First-principles data

With PBEsol, we obtain for tetragonal ScRuNiSi2 (I-4m2) a lowest optical phonon at the zone centre (negative if imaginary) of 164.2 cm⁻¹.

With PBEsol, we obtain for monoclinic BaPtAuBiSb (P21/m) a lowest optical phonon at the zone centre (negative if imaginary) of 33.35 cm⁻¹.

With SevenNet-0 (machine-learned potential), we obtain for monoclinic FeNi3P2 (C2/c) a lowest optical phonon at the zone centre (negative if imaginary) of 45.89 cm⁻¹.

Calculations on rhombohedral CoNi2Al2 (R-3m) with PBEsol yield a lowest optical phonon at the zone centre (negative if imaginary) of 93.68 cm⁻¹.

With SevenNet-0+D3(BJ) (machine-learned potential), we obtain for ZrSn4S2Se8 (Cm) a lowest optical phonon at the zone centre (negative if imaginary) of 32.13 cm⁻¹.

Calculations on tetragonal SrNi2Si2 (I4/mmm) with PBEsol yield a lowest optical phonon at the zone centre (negative if imaginary) of 121.7 cm⁻¹.

With PBEsol, we obtain for monoclinic Sc6BiSe3 (P21/m) a lowest optical phonon at the zone centre (negative if imaginary) of 45.53 cm⁻¹.

Calculations on rhombohedral ordered Hf0.75Ti0.25S2 (R-3m) with rVV10 yield a lowest optical phonon at the zone centre (negative if imaginary) of 19.43 cm⁻¹.

Calculations on Co3PtPd2 (C2/m) with MACE-MPA-0 (machine-learned potential) yield a lowest optical phonon at the zone centre (negative if imaginary) of 74.75 cm⁻¹.

With PET-OMat-S (machine-learned potential), we obtain for cubic TiPdNiSn (F-43m) a lowest optical phonon at the zone centre (negative if imaginary) of 85.98 cm⁻¹.

With PBEsol, we obtain for VNiGe (P21/m) a lowest optical phonon at the zone centre (negative if imaginary) of 98.78 cm⁻¹.

Calculations on hexagonal BaPdIn (P-62m) with SevenNet-0 (machine-learned potential) yield a lowest optical phonon at the zone centre (negative if imaginary) of 25.18 cm⁻¹.

With SevenNet-l3i5 (machine-learned potential), we obtain for cubic CaTcF6 (Fm-3m) a lowest optical phonon at the zone centre (negative if imaginary) of 28.84 cm⁻¹.

With MACE-MPA-0 (machine-learned potential), we obtain for tetragonal Rh4Cu (I4/m) a lowest optical phonon at the zone centre (negative if imaginary) of 127.0 cm⁻¹.

With PBEsol, we obtain for rhombohedral BaAuZnIn (R3m) a lowest optical phonon at the zone centre (negative if imaginary) of 62.29 cm⁻¹.

Calculations on hexagonal La2Cu3Al (P63/mmc) with PBEsol yield a lowest optical phonon at the zone centre (negative if imaginary) of 57.88 cm⁻¹.

Calculations on tetragonal Zr3Mn2Zn (P4/mmm) with SevenNet-l3i5 (machine-learned potential) yield a lowest optical phonon at the zone centre (negative if imaginary) of 22.12 cm⁻¹.

Calculations on tetragonal SrMg2InGe (I4mm) with PET-OMat-S (machine-learned potential) yield a lowest optical phonon at the zone centre (negative if imaginary) of 77.86 cm⁻¹.

With PBEsol, we obtain for tetragonal FePdNi (I4mm) a lowest optical phonon at the zone centre (negative if imaginary) of 143.0 cm⁻¹.

Calculations on monoclinic Zr2TiS6 (C2/m) with rVV10 yield a lowest optical phonon at the zone centre (negative if imaginary) of -72.17 cm⁻¹.

Calculations on tetragonal Ta5W4Pd (P4/mmm) with EAM (force field) yield a lowest optical phonon at the zone centre (negative if imaginary) of 48.94 cm⁻¹.

Calculations on orthorhombic Ba2Ag (Pnma) with PET-MAD-S 1.6 (machine-learned potential) yield a lowest optical phonon at the zone centre (negative if imaginary) of 11.25 cm⁻¹.

With rVV10, we obtain for monoclinic Al2S2Se (C2/m) a lowest optical phonon at the zone centre (negative if imaginary) of 47.08 cm⁻¹.

Calculations on FePt2Au (P4/mmm) with PET-OMat-S (machine-learned potential) yield a lowest optical phonon at the zone centre (negative if imaginary) of 65.46 cm⁻¹.

Calculations on ScBi3Se6 (P21/m) with PET-OMAD-S (machine-learned potential) yield a lowest optical phonon at the zone centre (negative if imaginary) of 17.82 cm⁻¹.

Calculations on monoclinic TiAu9 (C2/m) with EAM (force field) yield a lowest optical phonon at the zone centre (negative if imaginary) of 39.09 cm⁻¹.

With PET-OMat-S (machine-learned potential), we obtain for monoclinic Mn5Fe2 (C2/c) a lowest optical phonon at the zone centre (negative if imaginary) of 137.1 cm⁻¹.

With MACE-MPA-0+D3(BJ) (machine-learned potential), we obtain for Ti2Pt2InBi (I-42d) a lowest optical phonon at the zone centre (negative if imaginary) of 70.12 cm⁻¹.

Calculations on monoclinic AgCuNiSn (P21/m) with MACE-MPA-0 (machine-learned potential) yield a lowest optical phonon at the zone centre (negative if imaginary) of 50.77 cm⁻¹.

Calculations on Sr4CaO5 (I4/m) with rigid-ion Morse (force field) yield a lowest optical phonon at the zone centre (negative if imaginary) of 126.1 cm⁻¹.

With EAM (force field), we obtain for Pt5PdCu4 (P4/mmm) a lowest optical phonon at the zone centre (negative if imaginary) of 39.09 cm⁻¹.

With rVV10, we obtain for InGaSe3 (Cmc21) a lowest optical phonon at the zone centre (negative if imaginary) of 29.28 cm⁻¹.